Simulation summary

Within PBE+U, TiSi$_{2}$O$_{6}$ (C222, orthorhombic) (P2 ordering, 67% unlike pairs) is found to have an energy relative to the C222 ordering with 67% unlike pairs of 3.861 meV atom⁻¹.